Calculated properties

1. thortveitite-type scandium disilicate, neutral vacancy on the O sublattice (V_O), O-rich regime: r²SCAN formation energy 5.58 eV
2. NdPr₂Si₂ (space group P4/mbm, No. 127), (221) slab: r²SCAN γ_surf 1.12 J/m2
3. AlNb₃C₂ (space group P6₃/mmc, No. 194): HSE06 calculated VBM–CBM gap 0.00 eV
4. Ti₆ON₂ (space group P-31m, No. 162), (2-1-11) slab: r²SCAN+rVV10 γ_surf 2.13 J/m2
5. cubic lead titanate: HSE06 calculated minimum vertical gap between the valence and conduction bands 2.73 eV, calculated fundamental gap including spin–orbit effects 2.68 eV
6. Hf8Ti24N32Se (space group R3m), no spin: r²SCAN cell volume per atom 10.3 Å^3/atom
7. CdYCsSe₃ (space group Cmcm, No. 63): r²SCAN incompressibility 25 GPa
8. NbEr₈Eu₇Te₁₆ (space group R-3m, No. 166): r²SCAN+rVV10 calculated density 7.87 g cm⁻³, decomposition energy ΔEd (compound minus competing phases) 100 meV per atom, D(EF) 0.43 per eV per atom
9. Al4C2SeS (space group I-4), Cr on Al's site: the study of a defect (r²SCAN, against HSE06's band edges) defect formation energy for a midgap Fermi level, minimized over the allowed atomic chemical potentials 1.37 eV, formation energy of the defect on its preferred site (Fermi level at midgap, most favourable chemical potentials) 1.37 eV
10. Zn₂CuLi₂ (space group R-3m, No. 166): r²SCAN enthalpy of formation -0.17 eV atom⁻¹
11. W₄CuLa₂LiO₁₆ (space group P1, No. 1): HSE06 calculated minimum vertical gap between the valence and conduction bands 2.92 eV, calculated fundamental gap including spin–orbit effects 2.85 eV, calculated density 6.82 g cm⁻³, decomposition energy ΔEd (compound minus competing phases) 7 meV per atom
12. InSiTe₃ (space group P-31m, No. 162), start: r²SCAN: GW (G0W0@r²SCAN) calculated VBM–CBM gap 1.06 eV